First-principles data

Task: estimate the r2SCAN+U result for Mg5VO6 (C2/m).
Answer: bulk modulus 170 GPa

Task: estimate the DFT (r2SCAN) result for fergusonite dysprosium orthoniobate.
Answer: bulk modulus 156 GPa

Task: estimate the r2SCAN+rVV10 result for AsSeS5 (P1).
Answer: bulk modulus 9 GPa

Task: estimate the DFT (r2SCAN) result for FeCo6Al3 (P2_1/m).
Answer: bulk modulus 195 GPa